DFT results

* Cs3ScTa2O8 (P-3m1): DFT-r2SCAN theoretical Eg^dir (with SOC) 4.95 eV
* SrPtBi (P-6m2): r2SCAN+rVV10 bare plasma frequency ωpl 4.33 eV, root-mean-square Fermi velocity 6.75 ×10⁵ m/s, ρλ 18.6 ×10⁻¹⁶ Ω m², lowest free-carrier plasma energy 4.15 eV, largest intraband plasma frequency 4.41 eV, product of resistivity and electron mean free path along the most favourable axis 17.0 ×10⁻¹⁶ Ω m²